DFT results

crystal, space group, theory, shear modulus (VRH average) [GPa], polycrystalline Young's modulus (Hill) [GPa], VRH Poisson's ratio, v_L (polycrystal) [km/s], shear sound speed (polycrystalline) [km/s], Debye temperature Θ_D from the average sound velocity [K]
TiMn₂B₄, Immm, PET-OMat-S (machine-learned potential), 196.7, 472.6, 0.201, 9.664, 5.910, 953.3